DFT results

crystal  symmetry  system  method  remark  substitution energy [eV]
HfTi3O8  Immm  F substituting for O (site 2 of 3), 1 in 32  PBEsol  -  -0.46
Y2IrRh  P4/mmm  Fe substituting for Rh, 1 in 8  PET-OMat-S (machine-learned potential)  -  2.11
Zn2BiSbO6  R-3  Se substituting for O, 1 in 18  r2SCAN  -  2.55
Ti2GeO6  P42/mnm  antimony dopant on a titanium site, substituted fraction x = 1/8  PBEsol  -  5.42
Mo4SSe2Te5  Cm  nitrogen dopant on a selenium site (site 2 of 2), substituted fraction x = 1/4  rVV10  -  1.15
TiMo2S6  Cm  bismuth dopant on a molybdenum site (site 2 of 2), substituted fraction x = 1/6  HSE06+D3(BJ)  -  4.98
MgNiP  P63/mmc  As substituting for P, 1 in 8  MACE-MPA-0 (machine-learned potential)  -  0.51
MoAl5  P6322  bismuth dopant on a molybdenum site, substituted fraction x = 1/8  optB88-vdW  doubtful: it includes the strain energy of another functional's geometry  4.52
C3S  P63mc  germanium dopant on a silicon site, substituted fraction x = 1/4  LDA  doubtful: it includes the strain energy of another functional's geometry  3.63
zirconium disilicide  C2/c  tin dopant on a zirconium site, substituted fraction x = 1/10  PET-OMAD-S (machine-learned potential)  -  4.78
Mg2RuH4  Cmcm  strontium dopant on a magnesium site, substituted fraction x = 1/16  HSE06  -  0.39
Sc4SiTe3  I4/mmm  antimony dopant on a silicon site, substituted fraction x = 1/4  HSE06  -  -0.82
antiferrodistortive strontium titanium trioxide  -  copper dopant on a titanium site, substituted fraction x = 1/8  r²SCAN+rVV10  -  10.11
LiNbO3-type ZnTiO3  R3c  Cd substituting for Zn, 1 in 8  r2SCAN  -  0.89
Mg3Cd4S4Se3  P1  phosphorus dopant on a sulfur site (next to 1 Cd and 3 Mg), substituted fraction x = 1/8  PET-OMat-S (machine-learned potential)  -  2.58
MgPbF6  R-3  Sn substituting for Pb, 1 in 4  r²SCAN+rVV10  -  -3.30
In5As3S3  Pm  Zn substituting for In (next to 4 As), 1 in 15  SevenNet-0 (machine-learned potential)  -  -0.19
CsCdZn3As3  Pmm2  mercury dopant on a zinc site (site 2 of 3), substituted fraction x = 1/12  HSE06  doubtful: it includes the strain energy of another functional's geometry  0.78
MgZr6N  P-1  niobium dopant on a zirconium site (14-fold site), substituted fraction x = 1/18  PBEsol  -  0.62
YPd4Au3  Pmma  iron dopant on a palladium site (site 1 of 2), substituted fraction x = 1/16  PBEsol  -  1.41
stannite Cu2ZnSiTe4  -  antimony dopant on a tellurium site, substituted fraction x = 1/16  MS-PBEl  doubtful: it includes the strain energy of another functional's geometry  0.77
Ca2Zn4GeSi3  C222  arsenic dopant on a silicon site (5-fold site), substituted fraction x = 1/9  PBEsol  -  -0.39
K3YB2O6  Pnnm  sulfur dopant on an oxygen site (site 2 of 2), substituted fraction x = 1/24  HSE06  doubtful: the cell isn't fully relaxed  3.22
Rb2TeO2F4  I4/m  Ba substituting for Rb, 1 in 8  rev-vdW-DF2  doubtful: it includes the strain energy of another functional's geometry  -2.56